Simulation summary

[r2SCAN+U+rVV10] Cu23 O12 (P-3m1) (remark: the magnetic order is undecided): net magnetic moment = 0.03 μB per atom
[DFT-r2SCAN] Mn1 Si2 Sm1 (Cmcm), (061) face: work function = 3.87 eV